Crystal, Space group, Functional, Remark, Hole mass (harmonic mean over directions) [m_e]
rhombohedral CaS2O6, R3, OFR2, doubtful, 3.289